Computed values

HfSi2N4 [Pm] | GGA-PBEsol | highest phonon frequency at q = 0 for the cell used in the calculation 1012 cm-1
LaY3Al4O12 [Im-3m] | MACE-MPA-0+D3(BJ) (machine-learned potential) | highest phonon frequency at q = 0 for the cell used in the calculation 791.8 cm-1
ordered Sc0.5Al0.5N [Cm] | GGA-PBEsol | highest phonon frequency at q = 0 for the cell used in the calculation 684.0 cm-1
ordered Hf0.25Zr0.25Ti0.5O2 [P2] | GGA-PBE | highest phonon frequency at q = 0 for the cell used in the calculation 788.1 cm-1 | ΔE_mix vs. P2/c HfTiO4 and P2/c ZrTiO4 0.143 meV/atom
Cu7Ni5Al4 [P-43m] | PET-OMat-S (machine-learned potential) | highest phonon frequency at q = 0 for the cell used in the calculation 321.0 cm-1 | ΔE_mix vs. Fm-3m Cu3Al and Fm-3m Ni3Al -36.94 meV/atom
ordered In0.5Ga0.5Se [P4/nbm] | GGA-PBEsol | highest phonon frequency at q = 0 for the cell used in the calculation 244.6 cm-1
Ga2O3 [R-3] | MACE-MPA-0 (machine-learned potential) | highest phonon frequency at q = 0 for the cell used in the calculation 643.8 cm-1
ordered Al0.5In0.25Ga0.25Te [I222] | GGA-PBEsol | highest phonon frequency at q = 0 for the cell used in the calculation 302.9 cm-1
Si | GGA-PBE | highest phonon frequency at q = 0 for the cell used in the calculation 503.2 cm-1
Ag2AlF5 [P4/mmm] | PET-MAD-S 1.6 (machine-learned potential) | highest phonon frequency at q = 0 for the cell used in the calculation 701.1 cm-1
K2H4PN [Pm] | GGA-PBE | highest phonon frequency at q = 0 for the cell used in the calculation 3338 cm-1
K2AuBi [Cmcm] | GGA-PBE | highest phonon frequency at q = 0 for the cell used in the calculation 144.4 cm-1
Li2SrPbN2 [Fmmm] | PET-OMat-S (machine-learned potential) | highest phonon frequency at q = 0 for the cell used in the calculation 665.9 cm-1
ordered Cd0.5Zn0.5MoO4 [P2] | PET-MAD-S 1.6 (machine-learned potential) | highest phonon frequency at q = 0 for the cell used in the calculation 859.4 cm-1
B6N3Sb2P [P31m] | PET-OMAD-S (machine-learned potential) | highest phonon frequency at q = 0 for the cell used in the calculation 931.3 cm-1
Hg3ZnSe2S2 [Pm] | GGA-PBEsol | highest phonon frequency at q = 0 for the cell used in the calculation 279.8 cm-1